DFT results

crystal	space group	method	calculated band gap [eV]
MgCdZnSe3	P3m1	GGA-PBE	1.04